Simulation summary

Task: estimate the r²SCAN result for a Ga atom (bonded to 4 O; 2.68 Å from the defect) at interstitial H (charge +1; as a hydroxyl; nearest metals Zn at 2.4 Å, Zn at 2.4 Å, In at 2.5 Å, In at 2.6 Å and Ga at 2.7 Å) in amorphous 2:1:2 indium-gallium-zinc oxide (remark: such values missed their lab check; a learned potential made the glass).
Answer: ⁷¹Ga quadrupole coupling constant (C_Q) 21.9 MHz and EFG asymmetry parameter η 0.40

Q: What does LAK on r2SCAN geometries give for a Ga atom (bonded to 4 O at 1.83 to 1.85 Å) in non-crystalline Ga2O3 (pristine structure from quench run 6) (remark: such values missed their lab check; a learned potential made the glass; the sign means little, as η is near 1)?
A: The ⁷¹Ga quadrupole coupling constant (C_Q) is -13.7 MHz.

Task: estimate the LAK on r2SCAN geometries result for a Ga atom (bonded to 5 O at 1.83 to 2.04 Å) in amorphous In-Ga oxide (In:Ga = 1:2) (defect-free, quenched sample 3) (remark: such values missed their lab check; a learned potential made the glass).
Answer: ⁷¹Ga quadrupole coupling constant (C_Q) -19.5 MHz

Q: What does r2SCAN with semicore states give for a Ga atom (bonded to 4 O at 1.79 to 1.91 Å) in amorphous In-Ga mixed oxide with a molar In-to-Ga ratio of 1:1 (pristine structure from quench run 7) (remark: such values missed their lab check; a learned potential made the glass)?
A: The ⁷¹Ga quadrupole coupling constant (C_Q) is 22.5 MHz.

Q: What does r²SCAN give for a Ga atom (bonded to 4 O; 3.40 Å from the defect) at interstitial H (charge -1; as H on metal; nearest metals Ga at 1.7 Å, Ga at 1.8 Å, Ga at 2.6 Å, Zn at 2.7 Å and In at 3.1 Å) in amorphous In-Ga-Zn oxide (In:Ga:Zn = 1:4:1) (remark: such values missed their lab check; a learned potential made the glass; usually not the lowest form at this charge; the sign means little, as η is near 1)?
A: The ⁷¹Ga quadrupole coupling constant (C_Q) is -4.4 MHz and the EFG asymmetry parameter η is 0.96.

Task: estimate the r²SCAN result for a Ga atom (neighbours O at 1.80, 1.80, 1.86 and 1.88 Å; nearest metal In at 2.91 Å; 2.94 Å from the defect) at an O vacancy (charge +2; the missing O was bonded to 1 In and 2 Ga; nearest metals Ga at 2.6 Å, In at 2.7 Å, In at 2.9 Å, Ga at 2.9 Å and Ga at 3.5 Å) in amorphous In-Ga mixed oxide with a molar In-to-Ga ratio of 2:1 (remark: such values missed their lab check; a learned potential made the glass; includes a lasting rearrangement of the glass).
Answer: ⁷¹Ga quadrupole coupling constant (C_Q) 16.3 MHz and EFG asymmetry parameter η 0.42

Q: What does LAK on r2SCAN geometries give for a Ga atom (bonded to 4 O; 3.70 Å from the defect) at an O vacancy (charge 0; the missing O was bonded to 1 In and 2 Zn; nearest metals Zn at 1.8 Å, In at 1.8 Å, Zn at 1.8 Å, In at 3.4 Å and In at 3.4 Å) in amorphous 1:3:2 indium-gallium-zinc oxide (remark: such values missed their lab check; a learned potential made the glass)?
A: The ⁷¹Ga quadrupole coupling constant (C_Q) is 26.9 MHz.

Q: What does LAK on r2SCAN geometries give for a Ga atom (bonded to 4 O; 3.64 Å from the defect) at interstitial H (charge -1; as H on metal; nearest metals Zn at 1.6 Å, Zn at 2.0 Å, Zn at 2.7 Å, Zn at 2.9 Å and Zn at 3.0 Å) in amorphous Ga-Zn mixed oxide with a molar Ga-to-Zn ratio of 1:2 (remark: such values missed their lab check; a learned potential made the glass; usually not the lowest form at this charge; includes a lasting rearrangement of the glass)?
A: The ⁷¹Ga quadrupole coupling constant (C_Q) is 13.1 MHz.

Task: estimate the LAK on r2SCAN geometries result for a Ga atom (neighbours O at 1.85, 1.85, 2.03 and 2.12 Å; H at 1.66 Å; nearest metal In at 3.04 Å; 1.66 Å from the defect) at an O vacancy holding two H (charge +2; as one H on metal and a hydroxyl; the missing O was bonded to 3 In and 1 Ga; nearest metals Ga at 1.8 Å, In at 2.2 Å, In at 2.5 Å, In at 2.8 Å and In at 3.6 Å) in amorphous 10:1:1 indium-gallium-zinc oxide (remark: such values missed their lab check; a learned potential made the glass; includes a lasting rearrangement of the glass).
Answer: ⁷¹Ga quadrupole coupling constant (C_Q) 16.3 MHz and EFG asymmetry parameter η 0.64

Q: What does r2SCAN with semicore states give for a Ga atom (bonded to 4 O at 1.88 to 1.90 Å) in amorphous In-Ga mixed oxide with a molar In-to-Ga ratio of 1:5 (pristine structure from quench run 5) (remark: such values missed their lab check; a learned potential made the glass)?
A: The ⁷¹Ga quadrupole coupling constant (C_Q) is -18.5 MHz.

Task: estimate the r2SCAN with semicore states result for a Ga atom (bonded to 4 O at 1.82 to 1.87 Å) (the lower in coupling of 2 such) in amorphous Ga-Zn mixed oxide with a molar Ga-to-Zn ratio of 5:1 (pristine structure from quench run 5) (remark: such values missed their lab check; a learned potential made the glass).
Answer: ⁷¹Ga quadrupole coupling constant (C_Q) 11.3 MHz

Task: estimate the LAK on r2SCAN geometries result for a Ga atom (bonded to 5 O; 3.67 Å from the defect) at interstitial H (charge +1; as a hydroxyl; nearest metals Ga at 2.4 Å, Ga at 2.5 Å, Ga at 3.2 Å, Ga at 3.2 Å and In at 3.5 Å) in amorphous 2:3:1 indium-gallium-zinc oxide (remark: such values missed their lab check; a learned potential made the glass; includes a lasting rearrangement of the glass).
Answer: ⁷¹Ga quadrupole coupling constant (C_Q) -37.1 MHz

Task: estimate the r²SCAN result for a Ga atom (neighbours O at 1.82, 1.83, 1.90 and 1.97 Å; nearest metal Ga at 2.82 Å; 1.86 Å from the defect) at an O vacancy (charge +2; the missing O was bonded to 1 In and 2 Ga; nearest metals Ga at 1.9 Å, Ga at 2.1 Å, In at 2.1 Å, In at 3.3 Å and Ga at 3.5 Å) in amorphous 3:2:1 indium-gallium-zinc oxide (remark: such values missed their lab check; a learned potential made the glass; includes a lasting rearrangement of the glass).
Answer: ⁷¹Ga quadrupole coupling constant (C_Q) 24.3 MHz and EFG asymmetry parameter η 0.33

Task: estimate the LAK on r2SCAN geometries result for a Ga atom (bonded to 4 O; 2.46 Å from the defect) at interstitial H (charge +1; as a hydroxyl; nearest metals Ga at 2.4 Å, Ga at 2.5 Å, Zn at 2.5 Å, Ga at 2.6 Å and Ga at 3.4 Å) in amorphous Ga-Zn oxide (Ga:Zn = 2:1) (remark: such values missed their lab check; a learned potential made the glass; includes a lasting rearrangement of the glass).
Answer: ⁷¹Ga quadrupole coupling constant (C_Q) 8.2 MHz

Q: What does LAK on r2SCAN geometries give for a Ga atom (bonded to 6 O; to 5 O without the defect; 2.49 Å from the defect) at interstitial H (charge -1; as a hydroxyl; nearest metals Zn at 2.2 Å, Zn at 2.3 Å, Ga at 2.4 Å, Ga at 2.5 Å and Zn at 2.6 Å) in amorphous Ga-Zn oxide (Ga:Zn = 1:1) (remark: such values missed their lab check; a learned potential made the glass; metals trap two of the electrons; includes a lasting rearrangement of the glass)?
A: The ⁷¹Ga quadrupole coupling constant (C_Q) is -17.9 MHz.

Task: estimate the LAK on r2SCAN geometries result for a Ga atom (neighbours O at 1.90, 1.92, 2.06 and 2.12 Å; H at 1.60 Å; nearest metal Zn at 2.86 Å; 1.6 Å from the defect) at interstitial H (charge -1; as H on metal; nearest metals Ga at 1.6 Å, In at 2.1 Å, Zn at 2.9 Å, Zn at 3.4 Å and Zn at 3.4 Å) in amorphous 1:2:1 indium-gallium-zinc oxide (remark: such values missed their lab check; a learned potential made the glass; usually not the lowest form at this charge; includes a lasting rearrangement of the glass).
Answer: ⁷¹Ga quadrupole coupling constant (C_Q) 22.2 MHz and EFG asymmetry parameter η 0.81